Computed values

compound; symmetry; functional; result
Ir4Sb4TeSe3; R3; DFT (PBEsol); θD from elastic constants 336.6 K
Be2Si2P3Sb; C2; DFT (r2SCAN); wavenumber of the lowest-lying optical phonon at the Brillouin zone centre (negative if imaginary) 142.2 cm-1